When LiPaUO₆ (Pbcn) is calculated with DFT-HSE06, the cell volume per atom is 12.0 A^3/atom.